LaYNb2O8 (C2) was studied in HSE06@PBE, where its theoretical maximum bandgap in the neighbourhood of the Fermi energy equals 5.552 eV and its theoretical energy gap between occupied and unoccupied states equals 5.552 eV.